First-principles data

At the LAK on r²SCAN geometries level, an O atom (bonded to 2 In and 2 Zn at 2.00 to 2.15 Å) in a-InGaZnO4 at a low density of 4.75 g/cm³ (defect-free, quenched sample 6) (remark: such values missed their lab check; a learned potential made the glass) shows a C_Q(¹⁷O) of -2.67 MHz.